Sr2HgGe (P4/mmm), P4/mmm order with 67% unlike pairs by PET-OMAD-S (machine-learned potential) => shear modulus (VRH average) 23.03 GPa, Hill Young's modulus EH 56.62 GPa, maximum phonon frequency at Γ (simulation cell) 134.7 cm-1, energy difference ΔE with respect to the Fm-3m ordered configuration 39.54 meV/atom, Poisson's ratio (Hill) 0.230, polycrystalline longitudinal elastic wave velocity vl 3.175 km s⁻¹
Y4AgAl3 (Pmm2) by PET-OMat-S (machine-learned potential) => B0 58 GPa
Zr4NiGa (P4/mcc), at 6 GPa by PBEsol+DMFT => maximum dynamically screened moment of a d shell in the paramagnetic state 0.031 μ_B, largest instantaneous d-shell magnetic moment 1.039 μ_B, quasiparticle mass enhancement factor m*/mb 1.017
Pd5Au (P4/mmm, tetragonal) by EAM (force field) => B0 187 GPa
Al2Se3S2 (Cm, monoclinic), -2% [010] uniaxial strain by r2SCAN0 => computed bandgap 3.50 eV
La2PtAs2 (P63/mmc, hexagonal) by LAK (remark: doubtful: it includes the strain energy of another functional's geometry) => ΔEf -1.57 eV per atom
MgLaNi2In2 (P-3m1, trigonal) by DFT-HSE06 => DOS within ~0.2 eV of EF 0.590 states/eV per atom
Mg2Hg2SSe3 (P3m1, trigonal) by MACE-MPA-0 (machine-learned potential) => C44 13.18 GPa, Poisson's ratio (Hill) 0.344, polycrystalline longitudinal elastic wave velocity vl 3.420 km s⁻¹, S-wave velocity of the polycrystalline material 1.669 km s⁻¹, Debye temperature from elastic constants 183.5 K